Computed values

titanium zinc indium nitride (Ti4ZnInN2) [P-6m2]
functional: r²SCAN
states at the Fermi level per eV per atom of its element (Ti 3d): 0.88
states at the Fermi level per eV per atom of its element (Zn 3d): 0.017
states at the Fermi level per eV per atom of its element (In 5s): 0.015
states at the Fermi level per eV per atom of its element (In 5p): 0.061
states at the Fermi level per eV per atom of its element (N 2p): 0.026